HSE06 gives Hg2O (mercurous oxide) [No. 15] a calculated minimum direct band gap of 1.57 eV.

r²SCAN+D4 gives Cd(OH)Cl (cadmium chloride hydroxide) [No. 186] a calculated minimum direct band gap of 3.14 eV.

HSE06 predicts that Rb2CuTaS4 [No. 70] has a calculated minimum direct band gap of 3.32 eV.

r2SCAN predicts that Cs4Au3F13 [No. 119] has a calculated minimum direct band gap of 1.91 eV.

HSE06 gives Cs2TeF6 [Fm-3m] a calculated minimum direct band gap of 5.54 eV.

r²SCAN0 gives HeCs2SiF6 [No. 139] a calculated minimum direct band gap of 10.07 eV, a ρ of 3.30 g/cm^3 and an energy above the convex hull of competing phases of 44 meV atom⁻¹.

HSE06 gives BaAl2S4 (barium aluminum sulfide) [No. 43] a calculated minimum direct band gap of 4.27 eV. In the lab, BaAl2S4 (cubic, Pa-3) shows a band gap of 4.1 eV.

HSEsol predicts that Tm2MgSe4 spinel (remark: 4f levels left out) has a calculated minimum direct band gap of 2.15 eV.

HSE06 gives BiTeI (bismuth telluride iodide) [No. 156] a calculated minimum direct band gap of 1.60 eV. As measured, BiTeI (P-3m1) has a band gap of 0.38 eV.

HSE06 gives RaThBr6 [No. 67] a calculated minimum direct band gap of 4.28 eV.

HSE06 predicts that K4Ag2Te [R-3m] has a calculated minimum direct band gap of 1.69 eV, a ρ of 2.68 g/cm^3 and an energy above the convex hull of competing phases of 144 meV atom⁻¹.

HSE06 predicts that NaIn3Se4 [No. 97] has a calculated minimum direct band gap of 2.31 eV.

HSE06 gives BeTe (beryllium telluride) [No. 129] a calculated minimum direct band gap of 2.66 eV. When BeTe (zinc blende, F-43m) is measured, the smallest direct gap is 4.1 eV (300 K, optical reflection).

PBE gives CuHgSeBr [No. 51] a calculated minimum direct band gap of 0.50 eV.

HSE06 gives Ba2(C2O4)F2 [No. 12] a calculated minimum direct band gap of 5.51 eV.

HSEsol gives CsTlTiO3 [P21/m] a calculated minimum direct band gap of 4.01 eV and a ρ of 6.11 g/cm^3.